Formula	Space group	Functional	Remark	Mixing enthalpy with respect to I-42m Zr3PbO8 and I-42m Hf3PbO8 [meV per atom]
HfZr2PbO8	I-42m	HISS+SOC	doubtful: it includes the strain energy of another functional's geometry	-1.278
tetragonal PbZrHf2O8	I-4	SevenNet-l3i5 (machine-learned potential)	doubtful: the cell and its end members may not have kept one structure	-0.716